First-principles data

aqueous complexation reaction [Co(H2O)6]³⁺ + C6H4N3⁻ = [Co(C6H5N3)(OH)(H2O)4]²⁺ + H2O, ligand, in any protonation state: benzotriazole by r2SCAN-D4/SMD//B3LYP-D4 with 12 explicit outer waters (remark: the same calculation in ωB97M-V/SMD missed its lab check; the method's mean absolute error on like measurements is 2.9 log units) → common logarithm of the equilibrium binding constant at 25 °C 10.5
conversion of [HfF4(H2O)4] to [HfF5(H2O)2]⁻ in water by uptake of one F⁻ ion and loss of 2 H2O by PBE0-D3(BJ)/SMD//B3LYP-D4 with 12 explicit outer waters (remark: the same calculation in ωB97M-V/SMD missed its lab check; the method's mean absolute error on like measurements is 3.3 log units) → common logarithm of the equilibrium binding constant at 25 °C 6.5